DFT results

When Pd8Ga (space group I4/mmm) is calculated with PET-OMat-S (machine-learned potential), the heat of formation is -0.22 eV/atom.